Computed values

Formula; System; Functional; Remark; Isotropic ²⁹Si hyperfine coupling a [MHz]; Axial ²⁹Si hyperfine coupling b (A∥ = a + 2b) [MHz]
Si; (Hᵢ + Sn_Si) complex, charge 0, spin 1/2, about C3v symmetry, nucleus: Si with 1 H at 1.56 Å, 3 Si at 2.34 to 2.35 Å and 1 Sn at 2.83 Å, 2.83 Å from the atom with the most spin; r2SCAN on HSE06 geometries; "this charge is never the stable one; sensitive to the k-mesh; the isotropic part lacks core polarization"; 2.25; 1.67